Calculated properties

m-ZrO2 (P21/c) (in-plane cell vectors of the polar phase's (011) plane scaled by -2% biaxial strain, own orientation of lowest energy) was studied in r2SCAN+rVV10, where its mean Born effective charge on Zr atoms equals 5.32 e and its mean Born effective charge on O atoms equals -2.66 e.